At the r2SCAN level, Ga substituting for As near the interface of Al2O3 with As-terminated GaAs(001) (1.5 Å into the GaAs from interface 2, the lower As-terminated (001) face of GaAs against Al2O3, at a site bonded to 1 Al + 1 As + 2 Ga) (remark: one site in one model; the same calculation in HSE06 missed its lab check) shows a -1/-2 trap level above the GaAs valence band edge of 0.65 eV.